Simulation summary

monoclinic GaO₃Sc (space group C2/m, monoclinic), -3% uniaxial strain along [100], other dimensions held
functional: DFT (PBEsol)
average nearest-neighbor distance ⟨dNN⟩: 1.878 Å
minimum distance from O to its nearest neighbors: 1.826 Å
longest O–neighbour distance in the first coordination sphere: 2.053 Å

monoclinic B₂InN₄Y (space group Cm, monoclinic)
functional: PET-OMat-S (machine-learned potential)
remark: without LO-TO splitting
highest phonon wavenumber at q = 0 (without LO–TO splitting): 1256 cm⁻¹

Zn2InAl3O8 (space group Cm)
functional: HSE06@PBE
computed band gap: 3.32 eV

orthorhombic B₄Nb₃ (space group Immm, orthorhombic), -2% biaxial strain in the (001) plane
functional: DFT (r2SCAN)
computed band gap: 0.00 eV
lab value: unstrained B4Nb3 (Immm): band gap = 0 eV (metallic, no gap)